DFT results

We ran DFT-PBE on a (110) slab of 3C-aluminum nitride (slab thickness = 10.8 Å) and found that its electron affinity (EA) is 2.89 eV. When AlN (phase not stated) is measured, the electron affinity is 1.9 eV (clean surface, approximate).

When a sheet of Ge3Sb6SeS2Te9 is calculated with DFT-HSE06 (remark: doubtful), the electron affinity (EA) is 4.66 eV.

When a (010) slab of Ge3Si (Imm2, orthorhombic) (19.6-Å-thick slab passivated with hydrogen) is calculated with HSE06@PBE, the electron affinity (EA) is 3.55 eV.

We ran HSE06@PBE on the (11-20) surface of GeSi5 (P3m1) (7.7 Å film, hydrogen-capped) and found that its electron affinity (EA) is 3.24 eV.

When a (11-20) slab of Hg5SSe4 (R3m, rhombohedral) (slab thickness = 4.3 Å) is calculated with DFT-r2SCAN, the electron affinity (EA) is 4.13 eV.

When a (110) slab of LiH (lithium hydride) (Fm-3m, cubic) (slab thickness = 5.7 Å) is calculated with DFT (LDA), the electron affinity (EA) is 1.55 eV.

We ran rev-vdW-DF2 on a (11-20) slab of AlN4Sc3 (R-3m, rhombohedral) (slab thickness = 6.2 Å) and found that its electron affinity (EA) is 2.79 eV.

We ran DFT-PBE on a (010) slab of alumotantite (aluminum tantalate) (slab thickness = 5.7 Å) and found that its electron affinity (EA) is 3.03 eV.

We ran r2SCAN+rVV10 on a freestanding sheet of O4Pb3Sn (I4mm, tetragonal) (number of layers: 1) (remark: doubtful) and found that its electron affinity (EA) is 1.60 eV.

We ran rev-vdW-DF2 on a freestanding sheet of Bi2GeTe4 (R3m, rhombohedral) (number of layers: 1) (remark: doubtful) and found that its electron affinity (EA) is 4.43 eV.

When a thin film exposing the (110) face of CdS (cadmium sulfide) (roughly 10 Å in thickness, outermost S sites occupied by Te) is calculated with DFT-PBE, the electron affinity (EA) is 3.95 eV.

We ran PBE0@PBE on a (0001) slab of β-germanium nitride (P63/m, hexagonal) (slab thickness = 7.7 Å) and found that its electron affinity (EA) is 4.36 eV.

When a (001) slab of alpha-PbO2-type tin dioxide (slab thickness = 13.1 Å) is calculated with DFT-PBE, the electron affinity (EA) is 6.56 eV. When SnO2 (P42/mnm) is measured, the electron affinity is 4.8 eV.

We ran DFT (LDA) on the (111) surface of antifluorite K2Se (Fm-3m) (4.3 Å film) and found that its electron affinity (EA) is 1.59 eV.

We ran r2SCAN+D3(BJ) on a freestanding sheet of GaSb3Se4Te2 (remark: doubtful) and found that its electron affinity (EA) is 4.55 eV.

When a (010) slab of β-silver telluride (P21/c, monoclinic) (slab thickness = 6.6 Å) is calculated with DFT-r2SCAN, the electron affinity (EA) is 4.31 eV.